crystal, symmetry, method, result
Sc2AuAl3, R-3m, DFT-r2SCAN, quadrupole coupling size (Au) 94.7 MHz; highest NQR line (Au) 47.4 MHz
HfFeCo2B, P4/mmm, r²SCAN + SOC, magnetic anisotropy constant 3.19 MJ/m³; magnetic anisotropy energy 1.1 meV per magnetic atom; magnetic anisotropy field 27 T; magnetic hardness parameter 6.64; bound on the energy product 18 kJ/m³